O vacancy with added 2 H near the interface of amorphous SiO2 on amorphous InGaZnO4 (model 2), at a depth of 5.7 Å in amorphous SiO2 from interface 1 by DFT (r2SCAN) (remark: one site in one model; a metastable level in HSE06; the passivant doesn't stay bonded at the defect; the same calculation in HSE06 missed its lab check) → (+2/0) charge transition level above the VBM of amorphous InGaZnO4 0.39 eV